Computed values

r²SCAN predicts that an extra H atom in amorphous Cu60Zr40 (in one cell, at the most stable site, with nearby atoms Zr 2.05, Zr 2.06, Zr 2.13, Zr 2.15 Å away) (remark: a learned potential made the glass) has a lowest of the three H vibrational frequencies with host atoms fixed of 1040 cm⁻¹, a middle of the three H normal-mode frequencies in a rigid host of 1105 cm⁻¹ and a H vibrational frequency (frozen host, highest of three modes) of 1176 cm⁻¹.